Crystal & Space group & Case & Theory & Remark & Result \\
\hline
Co2Pd3 & C2/m & - & GGA-PBEsol & - & near-Fermi-level density of states (DOS, window half-width ≈ 0.2 eV) 1.047 states/eV per atom; degree of spin polarisation around EF -77.18 %; maximum site-projected spin moment 1.986 μ_B \\
As4 H4 In4 K1 Rb3 & #160 & - & GGA-PBEsol & - & computed lowest direct band-gap energy E_dir 0.823 eV \\
Mo2 Si3 & #116 & - & r2SCAN meta-GGA & - & enthalpy of formation -0.07 eV/atom \\
Ni7 Pt1 & #187 & - & HSE06 hybrid DFT & - & total magnetic moment per atom 0.84 Bohr magnetons per atom \\
LiInSi & F-43m & - & optB88-vdW & - & bulk modulus B0 48 GPa \\
Hf1 In5 Pt1 & #123 & - & PET-OMat-S (machine-learned potential) & without LO-TO splitting & highest phonon wavenumber at q = 0 (without LO–TO splitting) 160 1/cm \\
Co1 Cr3 & #223 & +0.8% strain applied along the [001] axis & HSEsol & - & near-Fermi-level density of states (DOS, window half-width ≈ 0.2 eV) 0.389 states/eV per atom; degree of spin polarisation around EF 42.66 %; maximum site-projected spin moment 1.907 μ_B \\
Ge1 Mn2 & #194 & biaxially strained by +0.75% in the (0001) plane & GGA-PBEsol & - & near-Fermi-level density of states (DOS, window half-width ≈ 0.2 eV) 0.948 states/eV per atom; degree of spin polarisation around EF -18.12 %; maximum site-projected spin moment 2.252 μ_B; MAE (positive for easy axis) 0.168 meV per atom; magnetocrystalline anisotropy energy per unit volume (positive values favor an easy axis) 2.181 MJ/m³; element-resolved orbital moment for the most magnetic element 0.030 μ_B \\
Nb1 Ru3 & #194 & - & PET-OMAD-S (machine-learned potential) & - & C44 92.81 GPa; VRH Poisson's ratio 0.370; speed of sound (longitudinal, polycrystalline) 5.650 km s⁻¹; S-wave velocity of the polycrystalline material 2.563 km s⁻¹; Debye temperature (elastic) 354.9 K \\
Al1 As1 Na1 & #12 & - & DFT-LDA & - & cell volume per atom 21.1 Å^3/atom \\
Hg1 Mg2 S4 Zn1 & #156 & - & SCAN+rVV10 & - & enthalpy of formation -1.12 eV/atom \\
Sn2SeTe & Pmn21 & +0.8% uniaxial strain along [100] & r2SCAN+rVV10 & - & cell volume per atom 30.1 Å^3/atom \\